DFT results

At the transition-state theory on rev-vdW-DF2//r2SCAN+rVV10 level, the reaction O-H* + Hf(MeCp)2Me(OMe) → O-Hf(MeCp)2(OMe)* + CH4 (Hf(MeCp)2Me(OMe) = methoxo(methyl)bis(methylcyclopentadienyl)hafnium) at a full inhibitor layer of butylphosphonic acid (bound by BuPO3H2 + OH* → PC4H10O3* + H2O; 3.4 per nm²) on a-SiO2 (4.1 OH/nm²) (cell footprint 1.45 nm², gas pressure set to 10 Pa) (remark: not checked against measurements; from a constrained structure, not a true saddle; one patch of a glass that a learned potential made; the final products' energy is unknown; the slab has a lower form; with estimated vibrations) shows a log10 of the net rate per site in s⁻¹, ignoring competing reactions (150 °C) of -51.6, a log10 of the net rate per site in s⁻¹, ignoring competing reactions (250 °C) of -42.5 and a log10 of the net rate per site in s⁻¹, ignoring competing reactions (350 °C) of -36.3. According to transition-state theory on r2SCAN+rVV10, the reaction Ru(chd)(CO)3 → RuC9H8O3(NH2)* (in which the surface's Si-N bond parts, with what it took from the surface in brackets; Ru(chd)(CO)3 = tricarbonyl(1,3-cyclohexadiene)ruthenium) on NH2/NH-terminated amorphous Si3N4 (4.3 NH2/nm², 4.3 NH/nm²) (cell footprint 1.16 nm², gas pressure set to 10 Pa) (remark: this method missed its lab check on sticking probabilities; its edge-sharing tetrahedra may be unusually reactive; one patch of a glass that a learned potential made; the product can fall back, so it assumes a further step that takes 1 s; the slab has a lower form; with estimated vibrations) has a log10 of the net rate per site in s⁻¹, ignoring competing reactions (150 °C) of -14.9, a log10 of the net rate per site in s⁻¹, ignoring competing reactions (250 °C) of -12.6, a log10 of the net rate per site in s⁻¹, ignoring competing reactions (350 °C) of -11.5 and a log10 of the net rate per site in s⁻¹, ignoring competing reactions (450 °C) of -11.9. At the transition-state theory on r2SCAN+rVV10 level, the reaction Hf(NMe2)4 → HfC8H24N4(H)* (in which the surface's O-H bond parts, with what it took from the surface in brackets; Hf(NMe2)4 = tetrakis(dimethylamido)hafnium) at a full inhibitor layer of pyrrole (bound by pyrrole + OH* → C4H4N* + H2O; 3.3 per nm²), less one molecule per cell, on amorphous HfO2 with 6.7 OH per nm² (1.19 nm² cell, gas at 10 Pa) (remark: not checked against measurements; a product has no bond to the surface, and might desorb; from a constrained structure, not a true saddle; one patch of a glass that a learned potential made; the product can fall back, so it assumes a further step that takes 1 s; with estimated vibrations) shows a log10 of the net rate per site in s⁻¹, ignoring competing reactions (150 °C) of -1.2, a log10 of the net rate per site in s⁻¹, ignoring competing reactions (250 °C) of -5.0 and a log10 of the net rate per site in s⁻¹, ignoring competing reactions (350 °C) of -7.5. At the transition-state theory on optB88-vdW//r2SCAN+rVV10 level, the reaction MoCl5 → MoCl4* + Cl* at a full inhibitor layer of butylamine (bound by BuNH2 → C4H10N* + ½ H2; 6.1 per nm²), less one molecule per cell, on pristine W(110) (cell footprint 1.48 nm², gas pressure set to 10 Pa) (remark: not checked against measurements; from a constrained structure, not a true saddle; other bonds change too; the adsorbed precursor is ionized, so this holds only at about one per cell; the inhibitors move aside, over an unknown barrier; the top may be a constrained point on the way into the layer; with estimated vibrations) shows a log10 of the net rate per site in s⁻¹, ignoring competing reactions (250 °C) of 1.0, a log10 of the net rate per site in s⁻¹, ignoring competing reactions (400 °C) of 2.6 and a log10 of the net rate per site in s⁻¹, ignoring competing reactions (550 °C) of 2.1.